compound & space group & functional & result \\
\hline
PdPtAuBi & F-43m & r²SCAN & density of states at the Fermi level 0.51 per eV per atom \\
Ca1 Ga2 Pt1 & Cmcm, orthorhombic & r²SCAN & Pt 5d electron count per atom (filled states) 9.0; occupied Pt 5d band centre relative to E$_F$ -3.67 eV; Ga 4s electron count per atom (filled states) 1.3; occupied Ga 4s band centre relative to E$_F$ -6.43 eV; Ga 4p electron count per atom (filled states) 2.4; occupied Ga 4p band centre relative to E$_F$ -3.04 eV \\
C1 Ga1 Sc2 V1 & P4/mmm, tetragonal & r²SCAN & V quadrupolar coupling constant C$_Q$ (absolute value) 19.2 MHz; highest V NQR frequency 4.12 MHz; electric field gradient V$_{zz}$ at Ga -2.71 ×10²¹ V/m²; (V$_{xx}$ − V$_{yy}$)/V$_{zz}$ at the Ga site 0.00; Ga quadrupolar coupling constant C$_Q$ (absolute value) 11.2 MHz; highest Ga NQR frequency 5.60 MHz \\
Sb2 Sn1 Zn2 & I4cm, tetragonal & r2SCAN+rVV10 & interband contribution to ε$_2$ at 0.5 eV 57; interband contribution to ε$_2$ at 0.75 eV 41; interband contribution to ε$_2$ at 1 eV 29; interband contribution to ε$_2$ at 1.25 eV 23; interband contribution to ε$_2$ at 1.5 eV 24; interband contribution to ε$_2$ at 2 eV 34 \\
Al2 Ca3 Cu9 & Immm, orthorhombic & r²SCAN & mean Bader charge on calcium atoms 1.38 e; mean Bader charge on copper atoms -0.75 e; mean Bader charge on aluminum atoms 1.28 e \\
Ca1 Cu3 Ga2 O12 Ta2 & Pn$\bar{3}$, cubic & r²SCAN & elastic tensor component C$_{11}$ 382 GPa; elastic tensor component C$_{12}$ 140 GPa; elastic tensor component C$_{44}$ 105 GPa \\
B2 Cr1 O6 Sn1 & P$\bar{1}$, triclinic & r2SCAN+U & energy separation to the next valence band of the same spin 1.01 eV \\
Ir2 Pd3 Ti4 & C2/m, monoclinic & r²SCAN & DOS at E$_F$ with SOC 0.79 per eV per atom \\
Y6Ge2BiTe3 & C2/m & r2SCAN+rVV10 & real part of the dielectric constant at a wavelength of 633 nm 7.7; optical dielectric constant (imaginary part, 633 nm) 11 \\
Ag1 In4 S8 Sn1 & R3m, rhombohedral & r²SCAN & modulus of rigidity 19.3 GPa; tensile modulus 52.9 GPa; Poisson ratio (ν) 0.37; D$_{calc}$ 4.78 g/cm^3; hydrostatic bulk modulus 68.1 GPa; Ranganathan–Ostoja-Starzewski anisotropy index 1.5 \\
Ca7Ag2Au2 & Imm2 & r²SCAN & modulus of rigidity 12.2 GPa; tensile modulus 32.8 GPa; Poisson ratio (ν) 0.34; D$_{calc}$ 4.55 g/cm^3; hydrostatic bulk modulus 34.5 GPa; Ranganathan–Ostoja-Starzewski anisotropy index 1.2 \\
S2 Te1 Ti2 & P2$_1$/m, monoclinic & r²SCAN & electric field gradient V$_{zz}$ at Te -8.16 ×10²¹ V/m²; (V$_{xx}$ − V$_{yy}$)/V$_{zz}$ at the Te site 1 \\
Ga2 Ir3 Mg1 & P4/mmm, tetragonal & r²SCAN & interband contribution to ε$_2$ at 0.5 eV 22; interband contribution to ε$_2$ at 0.75 eV 20; interband contribution to ε$_2$ at 1 eV 15; interband contribution to ε$_2$ at 1.25 eV 12; interband contribution to ε$_2$ at 1.5 eV 14; interband contribution to ε$_2$ at 2 eV 15 \\
B6 Pt12 Sr1 & R$\bar{3}$m, rhombohedral & r²SCAN & DOS at E$_F$ with SOC 0.31 per eV per atom \\
ordered Sc$_3$PTe$_{1.5}$Se$_{0.5}$ & C2/m, monoclinic & r²SCAN & average Bader volume per Sc atom 11.7 Å3; average Bader volume per P atom 29.0 Å3; average Bader volume per Te atom 36.4 Å3; average Bader volume per Se atom 29.8 Å3 \\
Ga2 S2 Te1 & Cc, monoclinic & r2SCAN+rVV10 & average Bader volume per Ga atom 14.4 Å3; average Bader volume per Te atom 36.2 Å3; average Bader volume per S atom 29.6 Å3 \\